Computed values

Compound & Space group & Case & Theory & Remark & E_f [eV atom⁻¹] & experimental value \\
\hline
CdPb3Zn4Se8 & P3m1, No. 156 & - & vdW-DF3-opt1 & doubtful: it includes the strain energy of another functional's geometry & -0.50 & - \\
Ag2ZnGeSe3Te & Cm, No. 8 & - & r2SCAN & - & -0.32 & - \\
CsCuSe & Cmcm, No. 63 & - & LDA & doubtful: it includes the strain energy of another functional's geometry & -0.68 & - \\
PdF2-type NiF2 & Pa-3 & - & BEEF-vdW & - & -1.78 & NiF2 (P42/mnm): formation enthalpy = -157.2 kcal/mol (298 K) \\
BaTa2S6 & C2/m, No. 12 & - & rSCAN & doubtful: it includes the strain energy of another functional's geometry & -1.36 & - \\
Mo15Co & Pm-3m, No. 221 & - & SevenNet-0 (machine-learned potential) & - & 0.00 & - \\
La2Ni4AlSi3 & P-4m2, No. 115 & - & PBEsol & - & -0.78 & - \\
Sc4Po3Te & Pm-3m, No. 221 & - & mBEEF & - & -0.83 & - \\
ordered Mg0.25Cd0.75S0.25Se0.75 & P3m1, No. 156 & - & WC & doubtful: it includes the strain energy of another functional's geometry & -0.74 & - \\
Ba3Sc2HfO9 & P-3m1, No. 164 & - & rMS-RPBEl & doubtful: it includes the strain energy of another functional's geometry & -2.86 & - \\
CaNi5 & P6/mmm, No. 191 & - & SevenNet-0 (machine-learned potential) & - & -0.12 & - \\
ordered ZnS0.8Te0.2 & I-4, No. 82 & - & PBEsol & - & -0.70 & - \\
GaAl3SbPAs2 & Imm2 & Imm2 order with 100% unlike pairs & r2SCAN+D3(BJ) & - & -0.46 & - \\
TaRhCu4 & F-43m, No. 216 & - & rSCAN & doubtful: it includes the strain energy of another functional's geometry & -0.14 & - \\
ordered CdGe0.5Si0.5As2 & I-42m, No. 121 & - & LDA & doubtful: it includes the strain energy of another functional's geometry & 0.01 & - \\
Mg3PtPd8 & R-3m & - & PET-OMAD-S (machine-learned potential) & - & -0.30 & - \\
ZnY2Pd3 & P4/mmm, No. 123 & - & r2SCAN & - & -0.77 & - \\
HfFeSi & P4/nmm, No. 129 & - & optB88-vdW & doubtful: it includes the strain energy of another functional's geometry & -0.66 & - \\
ordered Sc3Mg0.5Zn0.5N & R32, No. 155 & - & r2SCAN & - & -1.01 & - \\
CdHg2S2Se & Cmc2_1, No. 36 & - & SOGGA11 & - & -0.33 & - \\
Cd5ZnSTe5 & P3m1, No. 156 & - & r2SCAN-L & doubtful: it includes the strain energy of another functional's geometry & -0.54 & - \\
cubic ZrO2 & Fm-3m, No. 225 & - & LDA & doubtful: it includes the strain energy of another functional's geometry & -3.84 & ZrO2 (monoclinic, P21/c): formation enthalpy = -1080 kJ/mol (298 K) \\
Ti3Pt2NiGe3 & P3m1, No. 156 & - & LDA & doubtful: it includes the strain energy of another functional's geometry & -0.84 & - \\
Cu3PTe4 & I-42m, No. 121 & - & SOGGA & - & 0.06 & - \\
CaHgPH & R-3m, No. 166 & - & MS-B86bl & doubtful: it includes the strain energy of another functional's geometry & -0.44 & - \\
ZrRuFeGe & F-43m, No. 216 & - & RPA@r2SCAN & - & -0.44 & - \\
C3H5N3O8 & Cmc2_1, No. 36 & - & HSE06+D3(BJ) & - & -0.27 & - \\
Pb4BiSbBr2 & P2/m & - & vdW-DF2 & - & -0.50 & - \\
BiTaSe4 & Pnna, No. 52 & - & r2SCAN & doubtful: it includes the strain energy of another functional's geometry & -0.45 & - \\
PbCuSbTe3 & P2_1/m, No. 11 & - & r2SCAN & - & -0.20 & - \\
Pb2MgSbP & Cmc2_1, No. 36 & - & PBEsol & - & -0.10 & - \\
Mg2SiTe4 & I-42m, No. 121 & - & PBEsol & - & -0.44 & - \\